Simulation summary

CsRb4K3F8 [#166] by r2SCAN -> fluorine 2p occupation number per atom 5.8, mean energy of the filled fluorine 2p states measured from the valence band edge -0.59 eV